formula & space group & method & remark & electron effective mass [mₑ] \\
\hline
monoclinic As$_2$Ca$_3$La$_3$PS$_3$ & Cm, #8 & TASK & doubtful & 0.39 \\
trigonal ClGaHg & P3m1, #156 & LDA & - & 0.32 \\
trigonal S$_2$Se$_3$TeZn$_6$ & P3m1, #156 & r²SCAN & - & 0.15 \\
rhombohedral Ge$_4$SnTe$_5$ & R$\bar{3}$m, #166 & rev-vdW-DF2 & doubtful & 0.06 \\
YIn2GaN4 & P3m1 & MS0 & - & 0.13 \\
SrHfSi2O7 & Cmcm & vdW-DF-cx & - & 0.45 \\
MgAg$_{2}$SiTe$_{4}$ & No. 82 & AK13 & doubtful & 0.29 \\
Rh2Cl2I3Br & P1 & r2SCAN+D3(BJ) & - & 1.13 \\
monoclinic H$_2$O$_2$SSc$_2$Se & Pm, #6 & r²SCAN & - & 1.94 \\
monoclinic AlGaInN$_3$ & Cm, #8 & LDA & - & 0.18 \\
MgTiF6 & C2/m & r²SCAN & doubtful & 6.34 \\
tetragonal barium indate & I$\bar{4}$2m, #121 & r2SCAN+D3(BJ) & - & 0.37 \\
monoclinic Cl$_2$HfS$_4$Tl$_2$Zr & Pm, #6 & PBEsol & doubtful & 0.80 \\
rhombohedral CsRbS & R$\bar{3}$m, #166 & PBEsol & - & 0.34 \\
monoclinic Al$_2$GaInO$_6$ & Cm, #8 & r²SCAN & - & 0.32 \\
AsPO2F6 & P-1 & r2SCAN+rVV10 & - & 1.08 \\
orthorhombic AgAs$_2$CuGa$_4$Te$_4$ & C222, #21 & r²SCAN & doubtful: the gap is so narrow that the bands may be inverted & 0.03 \\
trigonal Be$_2$KLiP$_2$ & P$\bar{3}$m1, #164 & PBEsol & - & 0.49 \\
orthorhombic BiCuHfS$_4$ & Imma, #74 & r²SCAN & - & 0.36 \\
monoclinic Au$_2$MgO$_4$Si & C2/m, #12 & PBEsol & doubtful: the gap is so narrow that the bands may be inverted & 0.28 \\
orthorhombic CsI$_4$KPd & Pmmm, #47 & PBEsol & - & 0.67 \\
orthorhombic O$_5$Sb$_2$Si & Cmc2$_1$, #36 & EV93 & - & 0.43 \\
rhombohedral ClFK$_2$ & R$\bar{3}$m, #166 & r²SCAN & - & 0.50 \\
monoclinic AlAsGa$_2$P$_2$ & Cm, #8 & LDA & doubtful & 0.35 \\
orthorhombic BGa$_4$Sb$_5$ & Imm2, #44 & r²SCAN & doubtful & 0.05 \\
rhombohedral Al$_5$In$_2$Sb$_7$ & R3m, #160 & r²SCAN & - & 0.19 \\
Ca3S2BrCl & Cm & PBEsol & - & 0.60 \\
monoclinic Be$_2$SeTe$_3$Zn$_2$ & Pm, #6 & PBEsol & - & 0.34 \\
hexagonal BaO$_3$Pd & P6$_3$/mmc, #194 & LAK & - & 1.09 \\
Pb2Cd2S3Te & R3m & PBEsol & - & 0.66 \\
monoclinic Cd$_2$MgTe$_4$Zn & Cm, #8 & r²SCAN & - & 0.13 \\
orthorhombic BaO$_6$Pt$_2$Zn & Amm2, #38 & LDA & - & 1.13 \\